Relaxed structures from a DFT study of Cr on Si's site at the 30° Shockley partial in Si (Fd-3m)

They can include metastable forms and reference structures, such as a clean host or a free molecule. Learned potentials proposed many of the starting structures, and made any amorphous part.

The defect in the perfect supercell (CrSi575, net moment 2 μB), relaxed in r2SCAN:
576
Lattice="20.0042 -18.8602 0 20.0042 18.8602 0 0 0 15.3993" pbc="T T T"
Si 20.005 -16.502 0
Si 22.227 -15.717 0
Si 15.559 -13.359 0
Si 22.227 -13.359 0.001
Si 17.782 -12.573 0
Si 24.449 -12.574 0.001
Si 11.114 -10.216 0
Si 17.782 -10.216 0
Si 24.45 -10.216 0
Si 13.336 -9.43 0
Si 20.004 -9.43 0
Si 26.673 -9.43 0
Si 13.336 -7.073 0
Si 20.004 -7.073 0
Si 26.662 -7.072 0.007
Si 8.891 -6.286 0
Si 15.559 -6.287 0
Si 22.226 -6.286 0
Si 28.884 -6.285 0.008
Si 8.891 -3.929 0
Si 15.559 -3.929 0
Si 22.227 -3.929 0
Si 28.893 -3.928 0
Si 35.564 -3.928 0.002
Si 4.446 -3.143 0
Si 11.114 -3.143 0
Si 17.782 -3.144 0
Si 24.449 -3.143 0
Si 31.112 -3.133 0.009
Si 4.446 -0.786 0
Si 11.114 -0.786 0
Si 17.782 -0.787 0
Si 24.45 -0.786 0
Si 31.114 -0.776 0.007
Si 37.788 -0.785 0.001
Si 0.001 0.001 0
Si 6.668 -0.001 0
Si 13.336 0 0
Si 20.004 0 0
Si 26.672 0.001 0
Si 33.341 0 0
Si 6.668 2.357 0
Si 13.336 2.357 0
Si 20.004 2.357 0
Si 26.672 2.358 0
Si 33.34 2.358 0
Si 8.89 3.142 0
Si 15.559 3.142 0
Si 22.227 3.143 0
Si 28.895 3.145 0
Si 35.563 3.144 0.001
Si 8.89 5.499 0.001
Si 15.56 5.499 0
Si 22.227 5.501 0
Si 28.895 5.502 0
Si 11.113 6.285 0.001
Si 17.782 6.286 0
Si 24.45 6.287 0
Si 31.118 6.287 0
Si 11.113 8.643 0.001
Si 17.783 8.644 0
Si 24.45 8.645 0
Si 13.339 9.416 0.004
Si 20.005 9.43 0
Si 26.672 9.431 0
Si 13.365 11.767 0.044
Si 20.007 11.788 0
Si 26.673 11.788 0
Si 15.573 12.575 0.004
Si 22.229 12.574 0
Si 22.227 14.931 0
Si 17.783 15.718 0.001
Si 18.893 -15.717 1.925
Si 18.893 -13.359 1.925
Si 25.561 -13.36 1.925
Si 14.448 -12.573 1.925
Si 21.115 -12.574 1.925
Si 14.448 -10.216 1.925
Si 21.115 -10.216 1.925
Si 27.784 -10.216 1.926
Si 10.002 -9.43 1.925
Si 16.67 -9.43 1.925
Si 23.338 -9.43 1.925
Si 10.003 -7.072 1.925
Si 16.67 -7.073 1.925
Si 23.332 -7.073 1.927
Si 30.006 -7.074 1.925
Si 12.225 -6.287 1.925
Si 18.892 -6.287 1.925
Si 25.553 -6.286 1.93
Si 32.226 -6.285 1.933
Si 5.557 -3.929 1.925
Si 12.225 -3.929 1.925
Si 18.893 -3.93 1.925
Si 25.559 -3.928 1.926
Si 32.23 -3.928 1.925
Si 7.78 -3.143 1.925
Si 14.448 -3.143 1.925
Si 21.115 -3.143 1.925
Si 27.782 -3.142 1.925
Si 34.452 -3.143 1.925
Si 1.112 -0.785 1.925
Si 7.78 -0.786 1.925
Si 14.448 -0.786 1.925
Si 21.116 -0.786 1.925
Si 27.783 -0.785 1.926
Si 34.452 -0.785 1.926
Si 3.335 0 1.925
Si 10.002 -0.001 1.925
Si 16.671 -0.001 1.925
Si 23.338 0 1.925
Si 30.003 0.008 1.93
Si 36.675 0 1.925
Si 3.334 2.358 1.925
Si 10.002 2.356 1.925
Si 16.671 2.356 1.925
Si 23.338 2.358 1.925
Si 30.005 2.364 1.927
Si 36.674 2.358 1.925
Si 5.557 3.143 1.925
Si 12.225 3.142 1.925
Si 18.893 3.143 1.925
Si 25.561 3.144 1.925
Si 32.229 3.144 1.925
Si 12.225 5.499 1.925
Si 18.893 5.501 1.925
Si 25.561 5.501 1.925
Si 32.229 5.502 1.925
Si 7.779 6.286 1.925
Si 14.45 6.278 1.928
Si 21.116 6.287 1.925
Si 27.784 6.288 1.925
Si 14.451 8.633 1.93
Si 21.116 8.644 1.925
Si 27.784 8.645 1.925
Si 10.002 9.43 1.925
Si 16.67 9.43 1.924
Si 23.339 9.43 1.925
Si 16.682 11.788 1.93
Si 23.34 11.788 1.925
Si 18.902 12.574 1.928
Si 25.562 12.574 1.925
Si 18.895 14.932 1.925
Si 21.117 15.717 1.925
Si 11.114 -10.215 3.85
Si 17.781 -10.216 3.85
Si 13.336 -9.43 3.85
Si 26.672 -9.43 3.85
Si 13.336 -7.072 3.85
Si 8.892 -6.286 3.85
Si 15.558 -6.287 3.85
Si 28.894 -6.287 3.849
Si 8.891 -3.929 3.85
Si 15.559 -3.929 3.85
Si 28.895 -3.929 3.849
Si 35.564 -3.929 3.85
Si 11.114 -3.144 3.85
Si 17.782 -3.144 3.85
Si 31.118 -3.142 3.85
Si 11.114 -0.786 3.85
Si 17.782 -0.787 3.849
Si 37.786 -0.786 3.85
Si 0 0 3.85
Si 6.669 0 3.85
Si 13.336 -0.001 3.85
Si 20.004 0 3.85
Si 20.005 2.357 3.85
Si 8.891 3.143 3.85
Si 22.227 3.144 3.85
Si 8.891 5.501 3.85
Si 22.227 5.501 3.85
Si 11.114 6.286 3.85
Si 24.45 6.287 3.85
Si 11.113 8.644 3.85
Si 17.782 8.644 3.85
Si 24.45 8.644 3.85
Si 13.336 9.43 3.849
Si 26.673 9.431 3.85
Si 26.674 11.788 3.849
Si 15.559 12.574 3.849
Si 17.782 15.717 3.85
Si 20.004 -16.503 3.85
Si 22.227 -15.717 3.85
Si 15.559 -13.359 3.85
Si 22.227 -13.359 3.85
Si 17.781 -12.573 3.85
Si 24.449 -12.574 3.85
Si 24.449 -10.216 3.85
Si 20.004 -9.43 3.85
Si 20.002 -7.073 3.851
Si 26.671 -7.072 3.851
Si 22.223 -6.286 3.852
Si 22.226 -3.929 3.85
Si 4.446 -3.143 3.85
Si 24.449 -3.143 3.851
Si 4.446 -0.786 3.85
Si 24.449 -0.785 3.85
Si 31.117 -0.784 3.851
Si 26.671 0.001 3.851
Si 33.34 0.001 3.85
Si 6.668 2.358 3.85
Si 13.337 2.356 3.85
Si 26.672 2.358 3.85
Si 33.34 2.358 3.85
Si 15.56 3.14 3.851
Si 28.893 3.147 3.852
Si 35.563 3.144 3.85
Si 15.561 5.496 3.853
Si 28.894 5.504 3.851
Si 17.782 6.286 3.85
Si 31.118 6.287 3.85
Si 20.005 9.43 3.85
Si 13.336 11.788 3.856
Si 20.009 11.787 3.853
Si 22.231 12.574 3.851
Si 22.228 14.931 3.85
Si 18.893 -15.717 5.775
Si 18.893 -13.36 5.775
Si 25.561 -13.359 5.775
Si 14.447 -12.573 5.775
Si 21.115 -12.574 5.775
Si 14.447 -10.216 5.775
Si 21.115 -10.216 5.775
Si 27.784 -10.216 5.775
Si 10.002 -9.43 5.775
Si 16.67 -9.43 5.775
Si 23.338 -9.43 5.775
Si 10.003 -7.072 5.775
Si 16.668 -7.073 5.775
Si 23.337 -7.073 5.775
Si 30.005 -7.072 5.775
Si 12.225 -6.287 5.775
Si 18.89 -6.287 5.775
Si 25.559 -6.287 5.775
Si 32.227 -6.285 5.775
Si 5.558 -3.929 5.775
Si 12.225 -3.929 5.775
Si 18.892 -3.93 5.775
Si 25.561 -3.929 5.775
Si 32.228 -3.928 5.775
Si 7.78 -3.143 5.775
Si 14.448 -3.144 5.775
Si 21.115 -3.143 5.775
Si 27.784 -3.144 5.775
Si 34.452 -3.143 5.775
Si 1.112 -0.786 5.775
Si 7.78 -0.786 5.775
Si 14.448 -0.787 5.775
Si 21.115 -0.786 5.775
Si 27.784 -0.786 5.775
Si 34.452 -0.786 5.775
Si 3.334 0 5.775
Si 10.003 0 5.775
Si 16.671 -0.003 5.775
Si 23.337 0.001 5.775
Si 30.006 0.002 5.775
Si 36.674 0 5.775
Si 3.334 2.358 5.775
Si 10.003 2.357 5.775
Si 16.672 2.354 5.775
Si 23.338 2.358 5.775
Si 30.006 2.359 5.775
Si 36.674 2.357 5.775
Si 5.557 3.144 5.775
Si 12.225 3.143 5.775
Si 18.893 3.143 5.775
Si 25.56 3.144 5.775
Si 32.229 3.144 5.775
Si 12.225 5.5 5.775
Si 18.894 5.5 5.775
Si 25.561 5.502 5.775
Si 32.229 5.501 5.775
Si 7.78 6.287 5.775
Si 14.448 6.286 5.775
Si 21.117 6.286 5.775
Si 27.783 6.29 5.775
Si 14.448 8.644 5.774
Si 21.116 8.644 5.775
Si 27.784 8.646 5.775
Si 10.002 9.43 5.775
Si 16.67 9.43 5.775
Si 23.339 9.43 5.775
Si 16.67 11.788 5.775
Si 23.343 11.788 5.775
Si 18.894 12.574 5.775
Si 25.564 12.574 5.775
Si 18.894 14.931 5.775
Si 21.116 15.717 5.775
Si 20.004 -16.503 7.7
Si 22.227 -15.717 7.7
Si 15.559 -13.359 7.7
Si 22.227 -13.359 7.7
Si 17.781 -12.573 7.7
Si 24.449 -12.573 7.7
Si 11.114 -10.216 7.7
Si 17.781 -10.216 7.7
Si 24.449 -10.216 7.7
Si 13.336 -9.43 7.7
Si 20.004 -9.43 7.7
Si 26.672 -9.43 7.7
Si 13.336 -7.072 7.7
Si 20.002 -7.073 7.699
Si 26.671 -7.072 7.699
Si 8.892 -6.286 7.7
Si 15.558 -6.287 7.7
Si 22.223 -6.286 7.698
Si 28.894 -6.287 7.7
Si 8.891 -3.929 7.7
Si 15.559 -3.929 7.7
Si 22.226 -3.929 7.699
Si 28.895 -3.929 7.701
Si 35.564 -3.929 7.7
Si 4.446 -3.143 7.7
Si 11.114 -3.144 7.7
Si 17.782 -3.144 7.7
Si 24.448 -3.143 7.699
Si 31.118 -3.142 7.7
Si 4.446 -0.785 7.7
Si 11.114 -0.786 7.7
Si 17.782 -0.787 7.7
Si 24.449 -0.785 7.699
Si 31.117 -0.784 7.699
Si 37.786 -0.786 7.7
Si 0 0 7.7
Si 6.669 0 7.7
Si 13.336 -0.001 7.7
Si 20.004 0 7.7
Si 26.671 0.001 7.699
Si 33.34 0 7.7
Si 6.668 2.358 7.7
Si 13.337 2.356 7.699
Si 20.005 2.357 7.7
Si 26.672 2.359 7.699
Si 33.34 2.358 7.7
Si 8.891 3.143 7.7
Si 15.56 3.139 7.698
Si 22.227 3.143 7.7
Si 28.893 3.147 7.698
Si 35.563 3.144 7.7
Si 8.891 5.501 7.7
Si 15.561 5.496 7.697
Si 22.227 5.501 7.7
Si 28.894 5.504 7.699
Si 11.114 6.286 7.7
Si 17.782 6.286 7.699
Si 24.45 6.287 7.7
Si 31.118 6.287 7.7
Si 11.113 8.644 7.7
Si 17.782 8.644 7.7
Si 24.45 8.645 7.7
Si 13.336 9.43 7.701
Si 20.005 9.43 7.699
Si 26.673 9.431 7.7
Si 13.336 11.788 7.694
Si 20.009 11.787 7.697
Si 26.674 11.788 7.7
Si 15.559 12.574 7.701
Si 22.231 12.574 7.698
Si 22.228 14.931 7.699
Si 17.782 15.717 7.7
Si 18.893 -15.717 9.625
Si 18.893 -13.359 9.624
Si 25.561 -13.359 9.624
Si 14.448 -12.573 9.625
Si 21.115 -12.574 9.624
Si 14.448 -10.216 9.625
Si 21.115 -10.216 9.625
Si 27.784 -10.216 9.624
Si 10.002 -9.43 9.625
Si 16.67 -9.43 9.625
Si 23.338 -9.43 9.624
Si 10.003 -7.072 9.625
Si 16.67 -7.073 9.625
Si 23.332 -7.073 9.623
Si 30.005 -7.074 9.624
Si 12.225 -6.287 9.625
Si 18.892 -6.287 9.625
Si 25.553 -6.286 9.62
Si 32.226 -6.285 9.616
Si 5.557 -3.929 9.625
Si 12.225 -3.929 9.625
Si 18.893 -3.93 9.625
Si 25.559 -3.928 9.624
Si 32.23 -3.928 9.624
Si 7.78 -3.143 9.625
Si 14.448 -3.143 9.625
Si 21.115 -3.143 9.625
Si 27.782 -3.142 9.624
Si 34.452 -3.143 9.624
Si 1.112 -0.785 9.624
Si 7.78 -0.786 9.624
Si 14.448 -0.786 9.625
Si 21.116 -0.786 9.625
Si 27.783 -0.784 9.624
Si 34.452 -0.786 9.624
Si 3.335 0 9.624
Si 10.002 -0.001 9.624
Si 16.671 -0.001 9.625
Si 23.338 0 9.625
Si 30.003 0.007 9.62
Si 36.675 0 9.625
Si 3.334 2.358 9.624
Si 10.002 2.357 9.624
Si 16.671 2.356 9.624
Si 23.338 2.358 9.625
Si 30.005 2.363 9.623
Si 36.674 2.358 9.624
Si 5.557 3.143 9.624
Si 12.225 3.142 9.624
Si 18.893 3.143 9.625
Si 25.561 3.144 9.625
Si 32.229 3.144 9.624
Si 12.225 5.499 9.624
Si 18.893 5.501 9.624
Si 25.561 5.501 9.625
Si 32.229 5.502 9.625
Si 7.779 6.286 9.625
Si 14.45 6.278 9.621
Si 21.116 6.287 9.624
Si 27.784 6.288 9.625
Si 14.451 8.633 9.619
Si 21.116 8.644 9.624
Si 27.784 8.645 9.625
Si 10.002 9.43 9.624
Si 16.67 9.43 9.625
Si 23.339 9.43 9.624
Si 16.682 11.788 9.62
Si 23.34 11.788 9.624
Si 18.902 12.574 9.621
Si 25.562 12.574 9.625
Si 18.895 14.932 9.624
Si 21.117 15.717 9.624
Si 20.005 -16.502 11.549
Si 22.227 -15.717 11.549
Si 15.559 -13.359 11.549
Si 22.227 -13.359 11.549
Si 17.782 -12.573 11.549
Si 24.449 -12.574 11.549
Si 11.114 -10.216 11.55
Si 17.782 -10.216 11.549
Si 24.45 -10.216 11.549
Si 13.336 -9.43 11.55
Si 20.004 -9.43 11.55
Si 26.673 -9.43 11.549
Si 13.336 -7.073 11.55
Si 20.004 -7.073 11.55
Si 26.662 -7.072 11.543
Si 8.891 -6.287 11.55
Si 15.559 -6.287 11.55
Si 22.226 -6.287 11.55
Si 28.884 -6.285 11.541
Si 8.891 -3.929 11.549
Si 15.559 -3.929 11.55
Si 22.227 -3.929 11.549
Si 28.893 -3.928 11.549
Si 35.564 -3.928 11.548
Si 4.446 -3.143 11.55
Si 11.114 -3.143 11.55
Si 17.782 -3.144 11.55
Si 24.449 -3.143 11.549
Si 31.112 -3.134 11.541
Si 4.446 -0.786 11.549
Si 11.114 -0.786 11.549
Si 17.782 -0.787 11.549
Si 24.45 -0.786 11.549
Si 31.114 -0.776 11.543
Si 37.787 -0.785 11.549
Si 0.001 0.001 11.549
Si 6.668 0 11.549
Si 13.336 0 11.55
Si 20.004 0 11.549
Si 26.672 0.001 11.549
Si 33.341 -0.001 11.549
Si 6.668 2.357 11.549
Si 13.336 2.357 11.55
Si 20.005 2.357 11.549
Si 26.672 2.358 11.55
Si 33.34 2.358 11.55
Si 8.89 3.142 11.549
Si 15.559 3.141 11.549
Si 22.227 3.144 11.55
Si 28.895 3.144 11.55
Si 35.563 3.144 11.549
Si 8.89 5.499 11.549
Si 15.56 5.498 11.549
Si 22.227 5.501 11.549
Si 28.895 5.502 11.55
Si 11.113 6.285 11.549
Si 17.782 6.286 11.549
Si 24.45 6.287 11.55
Si 31.118 6.287 11.55
Si 11.113 8.642 11.548
Si 17.782 8.644 11.549
Si 24.45 8.645 11.549
Si 13.339 9.416 11.545
Si 20.005 9.43 11.549
Si 26.672 9.431 11.549
Si 13.364 11.768 11.507
Si 20.007 11.788 11.549
Si 26.673 11.788 11.549
Si 15.572 12.575 11.546
Si 22.229 12.574 11.549
Si 22.227 14.931 11.549
Si 17.782 15.718 11.549
Si 18.895 -15.714 13.475
Si 18.894 -13.357 13.475
Si 25.557 -13.364 13.474
Si 14.447 -12.573 13.475
Si 21.117 -12.572 13.475
Si 14.448 -10.216 13.475
Si 21.116 -10.215 13.475
Si 27.778 -10.227 13.475
Si 10.002 -9.43 13.475
Si 16.67 -9.43 13.475
Si 23.339 -9.429 13.475
Si 10.002 -7.072 13.474
Si 16.67 -7.073 13.475
Si 23.338 -7.072 13.475
Si 29.952 -7.092 13.474
Si 12.225 -6.287 13.475
Si 18.892 -6.287 13.475
Si 25.561 -6.286 13.475
Cr 32.228 -6.285 13.475
Si 5.557 -3.929 13.474
Si 12.225 -3.929 13.474
Si 18.893 -3.93 13.475
Si 25.561 -3.928 13.474
Si 32.229 -3.87 13.474
Si 7.78 -3.143 13.474
Si 14.448 -3.144 13.474
Si 21.115 -3.143 13.475
Si 27.783 -3.143 13.474
Si 34.463 -3.134 13.475
Si 1.111 -0.787 13.474
Si 7.78 -0.786 13.474
Si 14.448 -0.786 13.474
Si 21.116 -0.786 13.474
Si 27.783 -0.785 13.474
Si 34.46 -0.776 13.475
Si 3.334 -0.001 13.474
Si 10.003 0 13.474
Si 16.671 -0.001 13.474
Si 23.338 0 13.474
Si 30.006 0 13.475
Si 36.681 0.007 13.475
Si 3.333 2.356 13.474
Si 10.002 2.357 13.474
Si 16.671 2.356 13.474
Si 23.338 2.358 13.474
Si 30.006 2.358 13.475
Si 36.677 2.363 13.475
Si 5.555 3.14 13.475
Si 12.225 3.144 13.474
Si 18.893 3.143 13.474
Si 25.561 3.144 13.475
Si 32.229 3.143 13.475
Si 12.225 5.501 13.474
Si 18.893 5.501 13.474
Si 25.561 5.501 13.474
Si 32.229 5.501 13.475
Si 7.775 6.278 13.475
Si 14.449 6.285 13.474
Si 21.116 6.287 13.474
Si 27.783 6.288 13.475
Si 14.45 8.642 13.474
Si 21.116 8.644 13.474
Si 27.784 8.645 13.474
Si 9.997 9.417 13.474
Si 16.671 9.429 13.474
Si 23.339 9.43 13.474
Si 16.673 11.786 13.474
Si 23.34 11.788 13.474
Si 18.895 12.573 13.474
Si 25.562 12.574 13.475
Si 18.892 14.931 13.474
Si 21.115 15.716 13.474
